DFT results

[optB88-vdW//rev-vdW-DF2] COOH adsorbed on the Ir(111) surface with 1.9 preadsorbed EtCp ligands per nm², 1.61 nm² cell (remark: the same calculation in rev-vdW-DF2 missed its lab check on clean surfaces; the clean surface's cell may differ in width): adsorption energy difference from the bare surface (positive if weaker) = -0.02 eV
[PBEsol on HSE06 geometries] diamond cubic Si in Fd-3m, interstitial Rh, charge +1, spin 1, about Td symmetry (remark: not a gapped ground state in this method): summed spin population Σρ(Rh) = 0.39 electrons, summed spin population Σρ(Si) = 1.61 electrons
[optB88-vdW//rev-vdW-DF2] Al(CH3CH(CH2)CH3)Cl2 adsorbed on Al/Ru-terminated RuAl(110) (remark: the same calculation in rev-vdW-DF2 missed its lab check on binding energies): adsorption Gibbs free energy ΔG_ads(T, p) at T = 200 °C and p = 10 Pa, harmonic approximation = -1.16 eV, adsorption Gibbs free energy ΔG_ads(T, p) at T = 300 °C and p = 10 Pa, harmonic approximation = -0.87 eV, adsorption Gibbs free energy ΔG_ads(T, p) at T = 400 °C and p = 10 Pa, harmonic approximation = -0.58 eV
[DD-PBE0 on HSE06 geometries] anatase TiO2 in I41/amd, Cr on Ti's site, charge +1, spin 1/2, about Cs symmetry, nucleus: Ti with 6 O at 1.87 to 2.02 Å, 3.0 Å from the atom with the most spin, mean of 2 alike (remark: hardly checked against measurements for such a metal): ⁴⁷Ti isotropic hyperfine coupling constant = -7.02 MHz, dipolar hyperfine constant T for ⁴⁷Ti (A∥ = a_iso + 2T) = -0.61 MHz